Calculated properties

With r²SCAN, we obtain for an O vacancy in amorphous In-Ga-Zn oxide (In:Ga:Zn = 1:4:1) (remark: a learned potential made the glass; not checked against measurements) a standard deviation over sites of the lowest single-hop vacancy migration barrier, charge +2 of 0.29 eV.
With r²SCAN with HSE06 band edges, we obtain for Ta on Hf's site in HfSiO4 [I41/amd] (remark: this method missed its lab check on levels) a ZPL position for hole capture by a center of charge 0 of 4.81 eV, a lattice relaxation energy for hole capture by the 0 charge state of 0.92 eV, an average phonon energy ⟨ħω⟩ for hole trapping at a defect of charge 0 of 96 meV, a lower bound on the Huang–Rhys factor S for hole capture in charge state 0 of 9.6, a classical activation energy for non-radiative capture of a hole by the defect with charge 0 of 4.15 eV and a free-to-bound emission linewidth at room temperature (hole capture in charge state 0) of 0.71 eV.
Calculations on the reaction chd* → cyclo[CH2CHCHCHCHCH]* + H* on Ru(0001) precovered with 1.9 (EtCp) per nm² (1.59 nm² cell, chd: 1,3-cyclohexadiene) with optB88-vdW//rev-vdW-DF2 (remark: the same calculation in rev-vdW-DF2 missed its lab check on clean surfaces' barriers) yield a reaction barrier measured from the adsorbed reactant of 0.36 eV.
Calculations on an extra Cd atom in hydrogenated amorphous silicon nitride (SiN:H) with 20% H (mean over cells' lowest sites) with r²SCAN+rVV10 on r²SCAN geometries (remark: not checked against measurements; the glass is a bond-switching model) yield a transition level (2+/0) above E_v of 1.48 eV.
Calculations on a C atom (in C6H20InN3; bonded to 3 H and N; 1.5 Å above the adsorbate-free surface's top heavy atom; one of 5 alike) of reacted In(NMe2)3 (turned into C6H20InN3 (with H2 from the slab, on O)) on α-cristobalite SiO2 (101) with silanol number α_OH = 4.9 nm⁻² (single silanols) (coverage 0.61 per nm²) with HSE06 ΔSCF on r²SCAN+rVV10 geometries (remark: not checked against measurements; other products may be lower) yield a core-level C 1s binding-energy shift (relative to C bonded to 3 H and N in gaseous In(NMe2)3) of 1.18 eV.
With ωB97M-V without VV10//ωB97X-D3(BJ), we obtain for gaseous AlMe2(OSiMe3) (name: dimethyl(trimethylsiloxo)aluminium) (remark: not checked against measurements) a rotationally averaged electronic polarisability in the static limit of 17.1 Å³.
Calculations on a Zn atom (neighbours O at 1.88, 1.97, 1.98 and 2.05 Å; nearest metal Zn at 2.78 Å) in amorphous oxide with a metal composition of In:Ga:Zn = 3:1:2 (defect-free, quenched sample 2) with LAK ΔSCF on r²SCAN geometries (remark: not checked against measurements; a learned potential made the glass) yield a ΔBE(Zn 2p) relative to the Zn mean in the defect-free film of -0.06 eV.
With ωB97M(2)//ωB97M-V, we obtain for the gas-phase reaction Al(Me-amd)(CH3)2 → AlH(CH3)2 + CH3NC(CH3)NCH2 (Me-amd: N,N'-dimethylacetamidinate) (remark: the same calculation in ωB97M-V missed its lab check on main-group barriers; the saddle lies below the separated products; a bond opens before this saddle, over an unknown barrier) a single-step activation enthalpy at 298 K of 201.9 kJ mol⁻¹.
With HSE06, we obtain for Mg on Si's site in diamond cubic Si [Fd-3m] (net spin 2 μB at charge 0 and 1 μB at charge -1) (remark: the spin is unsure) a ΔQ (0/-1) of 1.42 amu^½ Å and a largest atomic displacement between the 0 and -1 charge states of 0.10 Å.
Calculations on a Si antisite on the N site paired with a Si antisite on the N site in beta-trisilicon tetranitride [P6_3/m, No. 176] (charge 0, on the N site with 3 Si at 1.73 Å, atom: Si with 4 N at 1.74 to 1.76 Å, 3.6 Å from the defect) with PBEsol ΔSCF on r²SCAN geometries (remark: such values missed their lab check; the frozen core may make Si's shifts 10 to 20% too large) yield a Si 2p core-level shift (CLS) referenced to the ideal bulk crystal of 0.20 eV.
With scalar-relativistic ωB97M-V, we obtain for an isolated pair of neutral As and Re atoms (lowest electronic state found, relative to the separate atoms) (remark: not checked against measurements) an interaction energy at a separation of 0.35 Å of 8505.9 eV, an interaction energy at a separation of 0.4 Å of 5792.0 eV, an interaction energy at a separation of 0.45 Å of 4079.5 eV, an interaction energy at a separation of 0.5 Å of 2930.6 eV, an interaction energy at a separation of 0.6 Å of 1533.5 eV and an interaction energy at a separation of 0.7 Å of 845.3 eV.
With HISS, we obtain for a native Ga interstitial in indium gallium zinc oxide [P2/m, No. 10] (with its cations ordered, net spin 0 μB at charge +3 and 1 μB at charge +2, in a metastable form at charge +3) (remark: the same atoms are lower as another defect; one charge is never the lowest (negative U); such barriers missed their lab check, and real ones can be far lower) a classical h⁺ capture barrier (CCD curve crossing, q_initial = +2) of 0.96 eV.
Calculations on a substitutional Se atom in diamond-cubic germanium [Fd-3m, No. 227] (charge +1, 1 unpaired electron, no free-carrier scattering, 1e20 defects/cm³) with PBEsol (partly with r²SCAN force constants) + T-matrix and Boltzmann transport (remark: the same calculation in r2SCAN missed its lab check on dopants that give free carriers; leaves out scattering by the defect's spin or reorientation; from a small supercell, whose images affect the defect strongly; the host's gap nearly or wholly closes in this functional; sensitive to a small gap between the defect's levels) yield a 300 K lattice thermal conductivity with phonon MFPs boundary-limited to 20 nm of 6.14 W/(m K), a 300 K lattice thermal conductivity with phonon MFPs boundary-limited to 100 nm of 11.7 W/(m K) and a 300 K lattice thermal conductivity with phonon MFPs boundary-limited to 1000 nm of 19.9 W/(m K).
Calculations on the elementary step RhF6* + AlI2* → RhF5* + AlFI2* on Al/Rh-terminated RhAl(110) with rev-vdW-DF2 (remark: this method puts whole depositions too far uphill; a pose with a barely broken bond is lower; a bond is so stretched that an adsorbate may be little more than its pieces) yield a reaction energy with each species adsorbed separately of -4.60 eV.
Calculations on Hf on the In site in Al7InN8 [Cm, No. 8] (an ordered alloy) with r²SCAN yield an unpaired-electron count n_unp at a net charge of +1 of 0.0 and an unpaired-electron count n_unp at a net charge of 0 of 1.
With RPBE + defect scattering theory, we obtain for a substitutional Ga atom in metallic silver [Fm-3m, No. 225] a residual resistivity per atomic percent in the dilute limit of 2.64 μΩ cm per at.%.
Calculations on the reaction Si-O + HCl → Si-Cl + H-O of one molecule with one Si-O bond in organosilicate glass (SiCOH) with CH2 as a quarter of its bridges (modelled as Si32C16O48H32) (at one 1.63 Å bond picked for a low transition state, with the attacked Si bonded to 2 O and 2 C, and the leaving O to 2 Si at an angle of 134° to the bond) with r²SCAN+rVV10 (remark: the glass is a bond-switching model; the attacked bond doesn't fully break) yield a zero-point energy (ZPE) contribution to the transition state energy, referenced to the isolated molecule and the empty glass of 0.11 eV and a ZPE correction to ΔE_rxn (relative to the separated gas molecule and glass) of 0.15 eV.
With RPBE on rescaled r²SCAN geometries, we obtain for the Mn–Mn solute pair (both atoms on Al lattice sites) in aluminium [Fm-3m, No. 225] (108-site supercell, 2.86 Å apart, on lattice sites 2.82 Å apart, sharing 4 host neighbours, parallel moments) (remark: the same calculation in r2SCAN missed its lab check on indium's pairs in Cu and Ag; takes r2SCAN's k-mesh correction, which is too large for this functional; may not be converged with the k-mesh) an E_bind (> 0 attractive, < 0 repulsive) of 0.001 eV.
Calculations on the formation of MoO(OH)ClI2 from MoO2I2 and HCl via gas-phase addition with r²SCAN-D4//ωB97X-D3(BJ) (remark: not checked against measurements) yield a H(products) − H(reactants) at 298 K of -0.6 kJ mol⁻¹.
With rev-vdW-DF2, we obtain for CH3CH(C)NCHCNC(CH)CH2 on Ni(111) a net Bader charge of the adsorbate of -1.27 e, a work-function difference between the surface with and without the adsorbate, one adsorbate per 1.32 nm² of -0.81 eV and a highest-frequency harmonic mode of the adsorbate of 3024 cm⁻¹.
Calculations on the reaction MoF6(g) + 7/2 SiH4(g) → MoSi2(s) + 3/2 SiF4(g) + 7 H2(g) with optB88-vdW//rev-vdW-DF2 (remark: this method missed its lab check, putting depositions too far uphill) yield a ΔE_rxn (electronic) of -7.54 eV, a Gibbs free energy of reaction at 200 °C and 1 bar partial pressure of each gas of -9.59 eV, a Gibbs free energy of reaction at 300 °C and 1 bar partial pressure of each gas of -9.98 eV and a Gibbs free energy of reaction at 400 °C and 1 bar partial pressure of each gas of -10.39 eV.
Calculations on magnesium monoxide [Fm-3m, No. 225] (in shear on (110) along [1-10], other stresses relaxed) with r²SCAN yield an E_strain at shear strain γ = 1.4% of 0.6 meV/atom, an E_strain at shear strain γ = 3.5% of 3.9 meV/atom, an E_strain at shear strain γ = 7% of 15.3 meV/atom, an E_strain at shear strain γ = 10.5% of 33.3 meV/atom and an E_strain at shear strain γ = 14% of 56.5 meV/atom.
With ωB97M-V//PBE0-D3(BJ), we obtain for the gas-phase reaction Co(iPr-dad)2 → Co(CH3CH(CH3)NCHCHNH)(iPr-dad) + CH3CHCH2 (iPr-dad: 1,4-diisopropyl-1,4-diazabutadiene) (remark: not checked against measurements; spin-contaminated) a 298 K enthalpy of reaction of 87.6 kJ mol⁻¹.
Calculations on the aqueous conversion of [VO2Cl2]⁻ (tetrahedral, singlet) to [VO2Cl2(H2O)]⁻ (trigonal bipyramidal, singlet) (balanced by liquid water) with r²SCAN-D4/SMD//B3LYP-D4 with no outer waters (remark: not checked against measurements) yield a standard Gibbs energy change (ΔG°, 25 °C) of 26.8 kJ mol⁻¹.